DFT results

VPd(001) surface (#129), 11.9 Å slab
functional: hybrid DFT (HSE06)
calculated band gap: 0.00 eV

1T-NbTe₂, 2D sheet, 2L
functional: r2SCAN+D3(BJ)
calculated band gap: 0.00 eV
lab value: bulk NbTe2 (phase not stated): band gap = 0 eV (metallic, no gap)

VPt₅Ni₆(001) surface (#71), 16.9 Å slab
functional: hybrid DFT (HSE06)
calculated band gap: 0.00 eV

ordered GeS₀.₅Te₀.₅ (#160)
functional: hybrid DFT (HSE06)
calculated band gap: 0.55 eV